Calculated properties

At the G0W0 from r2SCAN level, Ca₈Au₃Si₁₂ (space group #38) (start: r²SCAN) shows a quasiparticle renormalization factor Z at EF from G₀W₀ on top of r²SCAN of 0.70, a G0W0 band narrowing at the Fermi level (r2SCAN starting point) of -11 % and a G0W0 occupied bandwidth (r2SCAN starting point) of 8.53 eV.